Formula & System & Method & Remark & QTAIM (Bader) charge of the reacting Rh atom at the transition state [e] & QTAIM (Bader) charge of the reacting Zn atom at the transition state [e] & QTAIM (Bader) charge of the reacting C atom at the transition state [e] \\
\hline
bare Rh(111) & reaction ZnEt* → Zn* + Et* (further dissociation; following ZnEt2 → ZnEt* + Et*; the grafted Zn is bonded to three Rh of the surface), 0.99 nm² cell & r2SCAN+rVV10 & r2SCAN+rVV10's magnetism here may be an artefact & 0.06 & 0.42 & -0.12 \\